Computed values

NaAuF$_{4}$ in I4/mcm, #140, (110) in-plane biaxial strain of +2%, no out-of-plane cell relaxation by PET-OMat-S (machine-learned potential) -> elastic strain energy 2.661 meV per atom, average in-plane normal stress (+ tensile, − compressive) 1.337 GPa